Computed values

Hf3Ir7Si4 [C2/m]
functional: r²SCAN
Fermi-level DOS including spin-orbit effects: 0.34 per eV per atom
E_coh (SOC): 6.81 eV per atom

C34H24Cl2O6 [P-1]
functional: HSE06
calculated E_gap: 3.33 eV

Au2ZnSn2 [P21/m]
functional: r²SCAN
CIE 1976 lightness: 90
CIELAB a* (+ red, − green): 2
b*: 2
chroma C*: 3

CsCuBe2F8 [R-3]
functional: r²SCAN
separation of the two highest valence bands in the VBM spin channel: 0.00 eV
splitting between the highest spin-up and highest spin-down valence states: 0.05 eV

NaAg2RhF8 [P-1]
functional: r²SCAN
V/N: 14.6 Å³/atom

C9H6EuN3O7 [P-1], 151Eu nuclear gamma resonance (NGR) spectrum
functional: r2SCAN+rVV10
δIS (Eu, rel. to EuF3): 0.3 mm/s

La3YMg [C2/m]
functional: r²SCAN
formation energy: -0.01 eV per atom

Pb7Br2F12 [P-6]
functional: r²SCAN
avg. Bader charge (Pb): 1.57 e
avg. Bader charge (Br): -0.66 e
avg. Bader charge (F): -0.80 e

Rh2Ir3 [I4/mmm]
functional: r²SCAN
real dielectric function ε1(633 nm): -29
imaginary part of the dielectric function at 633 nm: 40

H2BOF3 [P21/c]
functional: r2SCAN+rVV10
2p orbital population per F atom (occupied states): 5.5
fluorine 2p band centre (filled states only, valence band top at zero): -1.96 eV

Pd2ZnIn [Fm-3m]
functional: r²SCAN
G-modulus: 26.7 GPa
Young modulus: 75.5 GPa
Poisson's ratio: 0.41
density ρ: 10.4 g/cc
bulk modulus: 146 GPa
universal anisotropy index A^U: 7.5

BaIrSi [Cmce]
functional: r²SCAN
5p orbital population per Ba atom (occupied states): 6.0
centre of gravity of the occupied Ba 5p states with respect to the Fermi energy: -13.76 eV
5d orbital population per Ir atom (occupied states): 8.3
centre of gravity of the occupied Ir 5d states with respect to the Fermi energy: -2.69 eV
3p orbital population per Si atom (occupied states): 3.2
centre of gravity of the occupied Si 3p states with respect to the Fermi energy: -2.93 eV